Computed values

ordered Ba0.5Ca0.5Be2As2 (P-3m1) by r2SCAN+rVV10 -> magnetic moment 0.00 μB/atom